Simulation summary

We ran rev-vdW-DF2 on the band of the Si-O stretch of OH bonded to Si (mixed with the motion of the slab's own bonds; one mode per cell) at the reacting site before the step La-O-H* + Hf(NMe2)4 → La-O-Hf(NMe2)3* + HNMe2 (earlier: LaCp3 binds at O-H and loses Cp as CpH, then H2O replaces the grafted group's Cp with OH, releasing CpH (twice)) on α-cristobalite SiO2(101) with 4.9 single silanols per nm² (1.6 nm² cell) (remark: not checked against measurements; other bonds also changed, which the equation doesn't show) and found that its infrared intensity (per cell, field normal to the surface) is 6.4 km/mol.
We ran r²SCAN on Sb-doped GaN (P63mc, 2.78% of N sites substituted, 1.2×10²¹ cm⁻³) (non-SOC calculation, ordered array of neutral impurities, host at its undoped r2SCAN lattice constants) (remark: not checked against measurements) and found that its shift on doping of the lowest level into which the valence band edge splits is -0.154 eV, its spectral weight of the lowest level into which the valence band edge splits is 76 %, its shift on doping of the second-lowest level into which the valence band edge splits is 1.137 eV and its spectral weight of the second-lowest level into which the valence band edge splits is 17 %.
When an O atom (bonded to 2 In and 1 Ga; 3.52 Å from the defect) at an O vacancy holding one H (charge +1; as H on metal; the missing O was bonded to 4 In; nearest metals In at 2.1 Å, In at 2.1 Å, In at 2.4 Å, In at 2.5 Å and Ga at 3.4 Å) in In-Ga-O in the amorphous phase (In:Ga at. ratio 2:1) is calculated with LAK on r²SCAN geometries (remark: such values missed their lab check; a learned potential made the glass; the sign means little, as η is near 1), the quadrupole coupling C_Q of ¹⁷O is 3.00 MHz.
We ran r²SCAN+rVV10 on perovskite BaTiO3 with 1 Mg for Ti and 2 Nb for Ti in 8 formula units (lowest arrangement found, stress-free, space group Cm, pseudocubic axes a ≤ b ≤ c) (remark: not checked against measurements; includes local shifts around the defects) and found that its mean polar displacement of Ti along a is 0.066 Å, its mean polar displacement of Ti along b is 0.112 Å and its mean polar displacement of Ti along c is 0.112 Å.
We ran LAK on r²SCAN geometries on an O atom (bonded to 2 Ga and 1 Zn; 3.67 Å from the defect) at an O vacancy with one H 3.9 Å away (charge -1; as H on metal; the missing O was bonded to 1 In, 2 Ga and 1 Zn; the metals nearest to the vacant site are Ga at 1.8 Å, In at 2.0 Å, In at 2.2 Å, Zn at 2.5 Å and In at 3.2 Å) in a-InGaZnO (In:Ga:Zn = 1:2:1) (remark: such values missed their lab check; a learned potential made the glass; the structure isn't a minimum in HSE06; metals trap two of the electrons, and in HSE06 such forms are almost never as stable as charge +1) and found that its quadrupole coupling C_Q of ¹⁷O is 4.44 MHz.
When diffusion of the pair of substitutional As and a vacancy on Si sites along the Σ11 (113)[1-10] symmetric tilt grain boundary in fluorite NiSi2 is calculated with r²SCAN (remark: not checked against measurements), the migration barrier (along [1-10]) is 1.61 eV, the migration barrier (along [33-2]) is 2.39 eV, the migration barrier in the easiest direction minus the bulk's is 0.13 eV and the migration barrier in the easiest direction minus the bulk's, plus the segregation energy is -0.68 eV.
We ran r²SCAN on HSE06 geometries on Cl on O's site next to Ta on Zr's site in monoclinic ZrO2 (P21/c) (charge +1, spin 1/2, on the O site with 3 Zr at a mean 2.09 Å, about C1 symmetry, nucleus: Zr with 7 O at 2.04 to 2.25 Å, 3.34 Å from the atom with the most spin) (remark: not checked against measurements) and found that its quadrupole coupling eQVzz/h of ⁹¹Zr is -27.1 MHz.
When the reaction CH2CHCCCHCHC* + O* → CHCHCCCHCHC* + OH* on Ir(100) is calculated with harmonic transition-state theory on optB88-vdW//rev-vdW-DF2 (remark: the same calculation in rev-vdW-DF2 missed its lab check on barriers), the log10 of the forward rate constant in s⁻¹ (200 °C, per site at unit coverages) is 1.7, the log10 of the forward rate constant in s⁻¹ (300 °C, per site at unit coverages) is 3.6, the log10 of the forward rate constant in s⁻¹ (400 °C, per site at unit coverages) is 5.0 and the log10 of the backward rate constant in s⁻¹ (300 °C, per site at unit coverages) is 1.4.
We ran DD-r²SCAN on a substitutional Ta impurity at the Hf site in HfZrO4 (HZO) (Pc, #7) (M_tot = 2 μ_B at q = -1, M_tot = 1 μ_B at q = -2) (remark: one charge is never the lowest (negative U); the host also self-traps holes; such values missed their lab check) and found that its vertical emission energy if radiative (hole capture at charge -2) is 4.07 eV.
We ran r²SCAN with HSE06 band edges on Pd on Ga's site in CuAu-ordered GaAlAs2 (P-4m2) (an ordered alloy, in the growth that favours it most, with chemical potentials relative to the elements of -0.75 eV for Pd and -0.76 eV for Ga) (remark: the defect may not keep this charge in a larger cell; not checked against measurements) and found that its formation energy with Fermi level at valence band top (charge +3) is 2.90 eV and its formation energy with Fermi level at valence band top (charge +2) is 2.44 eV.
When the reaction Pd* + 2 Cl* + 2 CF3COOH(g) → Pd vacancy + Pd(CF3COO)2(g) + 2 HCl(g) at a top Pd atom (originally bonded to 4 Cl) on α-PdCl2(110) (1.55 nm² cell) is calculated with RPBE//r²SCAN+rVV10 (remark: r2SCAN+rVV10 missed its lab check on which materials etch), the overall reaction energy per atom removed is 2.34 eV.
We ran r²SCAN on an O atom (bonded to 2 Ga and 1 Zn at 1.80 to 2.13 Å) in Ga-Zn-O in the amorphous phase (Ga:Zn at. ratio 2:1) (quenched, defect-free, sample ID 7) (remark: such values missed their lab check; a learned potential made the glass) and found that its quadrupole coupling C_Q of ¹⁷O is 5.19 MHz and its field-gradient asymmetry η is 0.47.
We ran PBEsol on HSE06 geometries on the complex formed by a substitutional Ga impurity at the Ti site and a vacancy on the O sublattice in rutile titanium dioxide (charge +2, spin 1/2, about C1 symmetry, nucleus: Ga with 5 O at 1.84 to 2.02 Å, part of the defect, 2.02 Å from the atom with the most spin) (remark: the isotropic part lacks core polarization) and found that its isotropic ⁶⁹Ga hyperfine coupling a is -60.9 MHz and its axial ⁶⁹Ga hyperfine coupling b (A∥ = a + 2b) is -1.48 MHz.
When a free-standing (100) slab of polar orthorhombic (Pca21) HfO2 with 6 cation layers (polar along c, 1×2 lateral cell, bare faces, La–F co-doping (1 La for Hf, 1 F for O) per 51 Å², at the outermost cation layer) is calculated with r²SCAN on r²SCAN+rVV10 geometries (remark: the same calculation in r2SCAN+rVV10 missed its lab check; the doped film is only metastable), the segregation energy from the film's middle (negative if favorable) is -2.526 eV per La.
We ran r²SCAN+rVV10 on the reaction Al-O + H2 → Al-H + H-O of one molecule with one Al-O bond in amorphous Al3O3N network (at one 1.79 Å bond picked as typical, with the attacked Al bonded to 2 O and 2 N, and the leaving O to 3 Al at angles of 119° and 139° to the bond, with the molecule beside it, before it reacts) (remark: a learned potential made the glass) and found that its distance from the attacked Al to the leaving O is 1.80 Å, its distance from the attacked Al to the molecule's attacking H is 3.34 Å, its distance from the molecule's attacking H to the transferred H is 0.75 Å and its distance from the leaving O to the transferred H is 1.77 Å.
We ran r²SCAN on an O atom (bonded to 3 Ga; 2.58 Å from the defect) at interstitial H (charge -1; as H on metal; nearest metals Ga at 1.5 Å, Ga at 2.5 Å, Ga at 3.0 Å, Ga at 3.1 Å and Ga at 3.3 Å) in In-Ga-O in the amorphous phase (In:Ga at. ratio 1:2) (remark: not checked against measurements; a learned potential made the glass; usually not the lowest form at this charge; without the cell's charged background, about 0.2 eV higher per unit of positive charge; with the core hole its sign may differ) and found that its initial-state O 1s binding-energy shift (relative to its element's mean in the defect-free film) is 0.21 eV and its initial-state O 1s binding-energy shift (relative to the same atom without the defect) is -0.11 eV.